Within r2SCAN+rVV10, Mg3In2Se6 in R-3m is found to have a bulk modulus of 40 GPa.

NaIn(CO3)2 in R-3 was studied in r²SCAN, where its bulk modulus equals 66 GPa.

Within r²SCAN, LiBe2GaTe4 in I-42m is found to have a bulk modulus of 45 GPa.

In4As3Te in I-42m was studied in r2SCAN+rVV10, where its bulk modulus equals 46 GPa.

Within PBEsol, In3Se4 in R-3m is found to have a bulk modulus of 33 GPa.

Ta2Te2S in P21/m was studied in r²SCAN, where its bulk modulus equals 68 GPa.

gadolinium chromium borate (GdCr3(BO3)4) in R32 was studied in r2SCAN+U, where its bulk modulus equals 192 GPa.

inverse trirutile Mn2TeO6 in P21/c was studied in r²SCAN, where its bulk modulus equals 191 GPa.

Within r2SCAN+rVV10, CoPd2Te2 in Ibam is found to have a bulk modulus of 118 GPa.

Within r²SCAN, Rb2Li2SiO4 in P-1 is found to have a bulk modulus of 52 GPa.

TmNiGe in Pnma was studied in r²SCAN, where its bulk modulus equals 122 GPa.

Within r²SCAN, Rh4Cu in R-3m is found to have a bulk modulus of 254 GPa.

K2CdGeS4 in I-42m was studied in r2SCAN+rVV10, where its bulk modulus equals 31 GPa.

Within r²SCAN, sodium telluride (Na2Te) in Fm-3m is found to have a bulk modulus of 21 GPa.

Within r²SCAN, SrAlTaO5 in C2/c is found to have a bulk modulus of 129 GPa.

Measurements on SrTiO3 (Pm-3m) find a bulk modulus of 176 GPa (tausonite, powder, isothermal, static compression). Within r²SCAN, tausonite (strontium titanate) is found to have a bulk modulus of 190 GPa.

Within r2SCAN+rVV10, HgZnSeS in R3m is found to have a bulk modulus of 65 GPa.

Within r2SCAN+U, delafossite CuRhO2 is found to have a bulk modulus of 180 GPa.

hexagonal Pd2Ge was studied in PBEsol, where its bulk modulus equals 179 GPa.

Within r2SCAN+rVV10, NiAsSe in P213 is found to have a bulk modulus of 115 GPa.

CaMg4Cd2 in P42/mnm was studied in r²SCAN, where its bulk modulus equals 40 GPa.

PbCu2FeTe4 in I-42m was studied in r²SCAN, where its bulk modulus equals 46 GPa.

Within r2SCAN+rVV10, CsSm2CuS4 in Cmcm is found to have a bulk modulus of 59 GPa.

Hf3MnPt12 in P4/mmm was studied in r²SCAN, where its bulk modulus equals 242 GPa.

Ca2AgGa3 in Cm was studied in r²SCAN, where its bulk modulus equals 57 GPa.

Within r²SCAN, Ba3Sr3Sb2N2 in P63/mmc is found to have a bulk modulus of 40 GPa.

Experiment gives Y2O3 (Ia-3) a bulk modulus of 145 GPa. Within r²SCAN, Gd2S3-type yttrium oxide in Pnma is found to have a bulk modulus of 156 GPa.

L12 zirconium trialuminide was studied in r²SCAN, where its bulk modulus equals 111 GPa.

calcium lanthanum sulfide (CaLa2S4) in I-42d was studied in r2SCAN+rVV10, where its bulk modulus equals 71 GPa.

Within r2SCAN+rVV10, Cu3VTe2Se2 in Cmm2 is found to have a bulk modulus of 40 GPa.

PtAl5 in I4/mcm was studied in r²SCAN, where its bulk modulus equals 112 GPa.

Within r²SCAN, Si3C in P-4m2 is found to have a bulk modulus of 131 GPa.